Q: What does DFT-r2SCAN give for AuCoLa<sub>2</sub>N [P4/mmm]?
A: The color coordinate L* is 77, the colour parameter a* is 0.00, the b* coordinate in CIELAB colour space is 7 and the C* is 7.

Q: What does DFT-r2SCAN give for IrNi<sub>2</sub>Zr<sub>5</sub> [I4/mcm]?
A: The calculated band gap with SOC is 0.00 eV.

Q: What does DFT-r2SCAN give for AgMg<sub>3</sub>Rh<sub>2</sub> [P4/mmm]?
A: The average interband ε₂ between 800 and 2500 nm is 38.

Task: estimate the DFT-r2SCAN result for As<sub>4</sub>V<sub>5</sub> [I4/m].
Answer: V 3d partial density of states at the Fermi level per eV per V atom 0.76, As 4s partial density of states at the Fermi level per eV per As atom 0.008 and As 4p partial density of states at the Fermi level per eV per As atom 0.093

Q: What does DFT-r2SCAN give for Mg [P6<sub>3</sub>/mmc]?
A: The reflectivity for light of wavelength 450 nm is 93 %, the reflectivity for light of wavelength 550 nm is 93 %, the reflectivity for light of wavelength 633 nm is 91 % and the reflectivity for light of wavelength 650 nm is 91 %.

Q: What does DFT-r2SCAN give for AlS<sub>6</sub>Sc<sub>2</sub>Y [R3]?
A: The hole effective mass in the ab plane is 1.4 m0 and the hole effective mass along the c axis is 0.53 m0.

Q: What does DFT-r2SCAN give for AgMgPdZn [F-43m]?
A: The reflectance dip wavelength is 400 nm and the dip reflectance is 28 %.

Q: What does DFT-HSE06 give for GaCl [C2/m]?
A: The calculated minimum direct energy gap is 1.33 eV and the calculated band gap with SOC is 1.26 eV.